Computed values

Compound  Symmetry  Method  Result
C₁₆H₁₁N₃  P1̄  r2SCAN+rVV10 shifted to the HSE06 gap  refractive index at 589 nm (at 46° from b) 1.63; refractive index at 589 nm (at 52° from a) 2.24; refractive index at 589 nm (at 39° from c) 2.48
IrSHSe  P3m1  r2SCAN+rVV10 shifted to the HSE06 gap  refractive index at 589 nm (across c) 3.47; refractive index at 589 nm (along c) 2.93
NpZn₂CsCl₈  R3̄  r2SCAN+rVV10 shifted to the HSE06 gap  refractive index at 589 nm (across c) 1.73; refractive index at 589 nm (along c) 1.77
V₂PuNa₃S₆  C2/m  r2SCAN shifted to the HSE06 gap  refractive index at 589 nm (along b) 0.59; refractive index at 589 nm (along a) 1.03; refractive index at 589 nm (perpendicular to the ab plane) 2.22
Pu₂Ba₃NaO₉  Cm  r2SCAN shifted to the HSE06 gap  refractive index at 589 nm (at 31° from a) 2.13; refractive index at 589 nm (along b) 2.13; refractive index at 589 nm (at 32° from c) 2.24
C18H13NO  C2/c  r2SCAN+rVV10 shifted to the HSE06 gap  refractive index at 589 nm (at 54° from c) 1.69; refractive index at 589 nm (along b) 2.02; refractive index at 589 nm (at 17° from a) 2.11
YLaH₂Cl₄  P6̄m2  r2SCAN+rVV10 shifted to the HSE06 gap  refractive index at 589 nm (across c) 2.01; refractive index at 589 nm (along c) 1.88
CrSiS₃  R3̄  r2SCAN+rVV10 shifted to the HSE06 gap  refractive index at 589 nm (across c) 3.12; refractive index at 589 nm (along c) 2.72
RuLiRb₂Br₆  C2/m  r2SCAN+rVV10 shifted to the HSE06 gap  refractive index at 589 nm (nearly perpendicular to the ab plane) 2.03; refractive index at 589 nm (at 4° from a) 2.09; refractive index at 589 nm (along b) 2.39
CuAc₂P₂O  C2/m  r2SCAN shifted to the HSE06 gap  refractive index at 589 nm (along b) 3.21; refractive index at 589 nm (nearly perpendicular to the bc plane) 2.97; refractive index at 589 nm (at 3° from c) 3.37
Ca₂BN₂H  Pnma  r2SCAN shifted to the HSE06 gap  refractive index at 589 nm (along a) 1.99; refractive index at 589 nm (along b) 1.90; refractive index at 589 nm (along c) 2.12
Ga₂CuTlBr₈  P3̄  r2SCAN+rVV10 shifted to the HSE06 gap  refractive index at 589 nm (across c) 2.06; refractive index at 589 nm (along c) 2.05